## Os2Al3 (I4/mmm), (101) surface, ending in half a plane of Al over Al and Os
DFT (r2SCAN) results
tensile surface stress τ averaged over in-plane directions: 3.0 N/m